DFT results

PdZn3 (space group No. 194) by PBEsol -> average DOS within approximately ±0.2 eV of the Fermi level 0.287 states/eV per atom
MnPt (platinum manganese) (space group No. 51) by r2SCAN-L (remark: not the ground state) -> formation energy from the elements -0.46 eV/atom
Ge9Si5 (space group R3m) by PBEsol -> C13 32.34 GPa, C33 166.1 GPa, C44 49.11 GPa, Voigt-Reuss-Hill Poisson ratio ν_VRH 0.213, Vickers hardness predicted by an empirical model 8.272 GPa, longitudinal acoustic velocity (polycrystalline average) 5.883 km s⁻¹
Mg2Cd3SeTe4 (space group No. 160) by r2SCAN -> cell volume per atom 33.2 Å^3/atom